Simulation summary

- wurtzite beryllium oxide, Liᵢ, defect charge of +1: r²SCAN d(Li–O) for the 3 closest O atoms 1.78 Å, Li–O stretching force constant for the 3 nearest O neighbors 4.9 eV/Å², d(Li–Be) for the 3 closest Be atoms 1.91 Å, Li–Be stretching force constant for the 3 nearest Be neighbors 6.4 eV/Å², distance from Li to each of its 4th through 6th closest O neighbors 2.01 Å, radial spring constant between lithium and the 4th to 6th closest oxygen atoms -0.1 eV/Å²
- monoclinic HfO2 (space group P21/c), Li on Hf's site, charge -3: r²SCAN shortest Li–O interatomic distance 1.94 Å, separation of lithium from its 2nd nearest neighbouring oxygen atom 2.03 Å, Li–O distance (3rd nearest O atom) 2.17 Å, Li–O distance (4th nearest O atom) 2.30 Å, Li–O distance (5th nearest O atom) 2.40 Å, Li–O distance (6th nearest O atom) 2.50 Å